Calculated properties

wurtzite AlN co-doped with Ga (8.33% of cation sites) and Lu (8.33% of cation sites), stress-free, single Al₄₀Ga₄Lu₄N₄₈ special quasirandom structure, collective polarization reversal through the hexagonal-BN-like intermediate; r²SCAN (remark: the same calculation in r2SCAN+rVV10 missed its lab check; real films switch at far lower fields); intrinsic switching field from the maximum slope of the energy path, forward: 31.8 MV/cm; intrinsic coercive field for backward switching, from the steepest slope of the energy path: 31.3 MV/cm
gas-phase dissociative electron attachment e⁻ + InCl2(iPr-amd) → InCl(iPr-amd) + Cl⁻, iPr-amd: N,N'-diisopropylacetamidinato; B2GP-PLYP-D3(BJ)//ωB97X-D3(BJ) (remark: not checked against measurements); thermochemical threshold at 0 K: 0.55 eV
GaP (F-43m), Si on Ga's site at the perfect screw dislocation, Burgers vector 1/2⟨110⟩, line along ⟨110⟩, core structure: glide set, reconstructed with a double period, one defect per 15.4 Å of line; HSE06 on r²SCAN geometries (remark: the same calculation in r2SCAN missed its lab check in Si); defect–dislocation binding energy for q = +1, positive for attraction: 0.20 eV
monoclinic HfO2 (P21/c), W on Hf's site next to a vacancy of O, on the O site with 3 Hf neighbours at a mean 2.08 Å, net spin 1 μB at charge +3 and 2 μB at charge +2; HSE06 (remark: the spin is unsure; the pair isn't bound at some charges; such values missed their lab check); 0 K emission peak width (FWHM) for capture of a CBM electron by the +3 charge state: 0.53 eV
rutile SnO2 (P42/mnm), Os on Sn's site, in its lowest form at each charge; r²SCAN (remark: not checked against measurements); relaxation volume ΔV_rel of the +1 charge state, Fermi energy at the valence band edge: -4.4 Å³; relaxation volume (charge state +1, electron reservoir at the CBM): 4.2 Å³
zinc-blende InP (F-43m), Na on In's site, charge -2, atom: P with 3 In at 2.50 Å and 1 Na at 2.62 Å, 2.6 Å from the defect; r²SCAN ΔSCF (remark: such values missed their lab check, which had only other elements; one k-point can split like atoms by about 0.3 eV); P 2p core-level binding energy shift from the defect-free crystal: -1.17 eV; initial-state component of the phosphorus 2p XPS chemical shift, referenced to the defect-free host: -1.26 eV; screening contribution to the P 2p binding-energy shift with respect to the pristine crystal: 0.09 eV
Hf (P6₃/mmc), interstitial F atom, lowest-energy site, F coordinated by 6 Hf, relative to gas-phase F₂; PBEsol on rescaled r²SCAN geometries (remark: not checked against measurements); heat of solution without zero-point correction: -3.46 eV; solution energy with zero-point vibrational energy (ZPVE) evaluated at the r2SCAN level: -3.45 eV
the reaction Co(acac)2* → Co(CH3C(O)CHC(CH2)O)(acac)* + H* on Si-terminated CoSi2(111) precovered with 6.1 Co per nm², 1.49 nm² cell, acac: acetylacetonate; r²SCAN+rVV10//rev-vdW-DF2 (remark: the same calculation in rev-vdW-DF2 missed its lab check on clean surfaces' barriers; may be bound too weakly, as this method favours another spin); transition-state energy referenced to the vapor-phase reactant: -2.59 eV; transition-state energy relative to that on the clean surface, both referenced to the gas phase: -1.10 eV